Calculated properties

Task: estimate the transition-state theory on rev-vdW-DF2//r2SCAN+rVV10 result for the reaction Mo(CO)6 → Mo(CO)5* + CO at a full inhibitor layer of 2,2,6,6-tetramethyl-3,5-heptanedione (enol) (bound by Hthd + NH2* → C11H19O2* + NH3; 1.7 per nm²), less one molecule per cell, on amorphous Si3N4 with 4.3 NH2 and 4.3 NH per nm² (1.16 nm² cell, gas at 10 Pa) (remark: not checked against measurements; its edge-sharing tetrahedra may be unusually reactive; one patch of a glass that a learned potential made; the reference layer relaxed to a lower form; the slab has a lower form; with estimated vibrations).
Answer: log10 of the net rate per site in s⁻¹, ignoring competing reactions (150 °C) -10.3, log10 of the net rate per site in s⁻¹, ignoring competing reactions (250 °C) -8.4 and log10 of the net rate per site in s⁻¹, ignoring competing reactions (350 °C) -7.1

Q: What does transition-state theory on r2SCAN+rVV10 give for the reaction MoCl5 → MoCl4* + Cl* on a-SiO2 with an OH site density of 4.1 sites/nm² (1.45 nm² cell, gas at 10 Pa) (remark: this method missed its lab check on sticking probabilities; one patch of a glass that a learned potential made; the slab has a lower form; with estimated vibrations)?
A: The log10 of the net rate per site in s⁻¹, ignoring competing reactions (150 °C) is -24.7, the log10 of the net rate per site in s⁻¹, ignoring competing reactions (250 °C) is -20.1, the log10 of the net rate per site in s⁻¹, ignoring competing reactions (350 °C) is -17.0 and the log10 of the net rate per site in s⁻¹, ignoring competing reactions (450 °C) is -14.7.

Q: What does transition-state theory on rev-vdW-DF2//r2SCAN+rVV10 give for the reaction Hf(NEtMe)4 → Hf(NEtMe)3* + NEtMe* (Hf(NEtMe)4 = tetrakis(ethylmethylamido)hafnium) at a full inhibitor layer of pyridine (bound by pyridine → C5H4N* + ½ H2; 4.7 per nm²), less one molecule per cell, on bare (110) face of tungsten (1.48 nm² cell, gas at 10 Pa) (remark: not checked against measurements; from a constrained structure, not a true saddle; the final products' energy is unknown; with estimated vibrations)?
A: The log10 of the net rate per site in s⁻¹, ignoring competing reactions (150 °C) is -39.3, the log10 of the net rate per site in s⁻¹, ignoring competing reactions (250 °C) is -33.2 and the log10 of the net rate per site in s⁻¹, ignoring competing reactions (350 °C) is -29.0.

Q: What does transition-state theory on optB88-vdW//r2SCAN+rVV10 give for the reaction [C4H9S]* + RuCpEt(CO)2 → Et* + [C4H9S]Ru(C5H5)(CO)2 (RuCpEt(CO)2 = dicarbonyl(cyclopentadienyl)(ethyl)ruthenium) at a full inhibitor layer of butanethiol (bound by BuSH → C4H9S* + ½ H2; 5.7 per nm²) on bare (0001) face of ruthenium (1.57 nm² cell, gas at 10 Pa) (remark: not checked against measurements; from a constrained structure, not a true saddle; the final products' energy is unknown; with estimated vibrations)?
A: The log10 of the net rate per site in s⁻¹, ignoring competing reactions (150 °C) is -68.6, the log10 of the net rate per site in s⁻¹, ignoring competing reactions (250 °C) is -56.0 and the log10 of the net rate per site in s⁻¹, ignoring competing reactions (350 °C) is -47.5.

Q: What does transition-state theory on HSE06-D3(BJ)//r2SCAN+rVV10 give for the reaction HfCl4 → HfCl3* + Cl* at a full inhibitor layer of trimethoxy(propyl)silane (bound by Si(nPr)(OMe)3 + H* → SiC5H13O2* + CH4O; 2.5 per nm²) on a-HfO2 with an OH site density of 6.7 sites/nm² (1.19 nm² cell, gas at 10 Pa) (remark: not checked against measurements; from a constrained structure, not a true saddle; in the adsorbed product the ligand only bridges to the surface; one patch of a glass that a learned potential made; the product can fall back, so it assumes a further step that takes 1 s; the top may be a constrained point on the way into the layer; with estimated vibrations)?
A: The log10 of the net rate per site in s⁻¹, ignoring competing reactions (150 °C) is 2.1, the log10 of the net rate per site in s⁻¹, ignoring competing reactions (250 °C) is -0.9 and the log10 of the net rate per site in s⁻¹, ignoring competing reactions (350 °C) is -2.9.